* tetragonal Ba₄Zn₆AlTlSn₈ in I-42m, no. 121: PET-OMat-S (machine-learned potential) bulk modulus 40 GPa